Computed values

We ran r²SCAN on Ga2Pt2CoMnTi2 [P-4m2, No. 115] and found that its Ti magnetic moment is -0.27 μB, its Mn magnetic moment is 3.42 μB and its Co magnetic moment is -1.71 μB.